Simulation summary

Compound & Space group & Method & Result \\
\hline
NaFeO(SeO3) & P21/c, #14 & r²SCAN+U+rVV10 & atomic volume 12.4 Å^3/atom \\
ZrTi2C & P2/m, #10 & r2SCAN meta-GGA & atomic volume 15.7 Å^3/atom \\
CrO & P42/mmc, #131 & r²SCAN+U & B_0 151 GPa \\
Na3VO4·3H2O(11-20) surface & R3, #146 & r2SCAN meta-GGA & E_surf 0.57 J/m^2 \\